{"compound": "Mg10Zn5RuF32", "space_group": "Pmmm", "method": "DFT-HSE06", "calculated band gap including spin-orbit coupling [eV]": 3.13}
{"compound": "HgSn15S16", "space_group": "#36", "method": "DFT-HSE06", "calculated band gap including spin-orbit coupling [eV]": 1.33}
{"compound": "Pb15Zr16TeO48", "space_group": "#8", "method": "DFT-HSE06", "calculated band gap including spin-orbit coupling [eV]": 2.11}
{"compound": "Ba12Lu22AgScO48", "space_group": "#1", "method": "DFT-HSE06", "calculated band gap including spin-orbit coupling [eV]": 1.58}
{"compound": "Ba6PdTi23O54", "space_group": "#6", "method": "DFT-HSE06", "calculated band gap including spin-orbit coupling [eV]": 3.23}
{"compound": "Sr19In2Sn19O40", "space_group": "#5", "method": "HSE06+D3", "calculated band gap including spin-orbit coupling [eV]": 0.66, "crystal density [g/cm^3]": 5.04, "energy above the convex hull of competing phases [meV atom⁻¹]": 235}
{"compound": "Ca16PdSn15O48", "space_group": "#146", "method": "B3LYP", "calculated band gap including spin-orbit coupling [eV]": 4.27, "crystal density [g/cm^3]": 5.02, "energy above the convex hull of competing phases [meV atom⁻¹]": 3}
{"compound": "LiAlSn2(BO3)4", "space_group": "#148", "method": "DFT-HSE06", "calculated band gap including spin-orbit coupling [eV]": 4.91}
{"compound": "Ag15InAl16Se24S8", "space_group": "#1", "method": "r²SCANh", "calculated band gap including spin-orbit coupling [eV]": 1.40, "crystal density [g/cm^3]": 4.70, "energy above the convex hull of competing phases [meV atom⁻¹]": 51}
{"compound": "Dy10TiSi9O34", "space_group": "#8", "method": "DFT-HSE06", "remark": "4f levels left out", "calculated band gap including spin-orbit coupling [eV]": 4.90}
{"compound": "Cs4BaSrTh2O8", "space_group": "#12", "method": "DFT-HSE06", "calculated band gap including spin-orbit coupling [eV]": 3.44}
{"compound": "In8Ga23IrO48", "space_group": "#1", "method": "DFT-HSE06", "calculated band gap including spin-orbit coupling [eV]": 1.54}
{"compound": "W4(N2H)(N3)23", "space_group": "#1", "method": "HSE06+D3", "calculated band gap including spin-orbit coupling [eV]": 1.71, "energy above the convex hull of competing phases [meV atom⁻¹]": 772}
{"compound": "Zn15PdSn8O32", "space_group": "#12", "method": "r²SCANh", "calculated band gap including spin-orbit coupling [eV]": 1.21, "crystal density [g/cm^3]": 6.53, "energy above the convex hull of competing phases [meV atom⁻¹]": 40}
{"compound": "Li11AgZr4Nb4Te8O48", "space_group": "P1", "method": "r²SCANh", "calculated band gap including spin-orbit coupling [eV]": 2.74, "crystal density [g/cm^3]": 5.33, "energy above the convex hull of competing phases [meV atom⁻¹]": 17}
{"compound": "K16PdTi15S40", "space_group": "#1", "method": "r²SCANh", "calculated band gap including spin-orbit coupling [eV]": 1.91, "crystal density [g/cm^3]": 2.55, "energy above the convex hull of competing phases [meV atom⁻¹]": 40}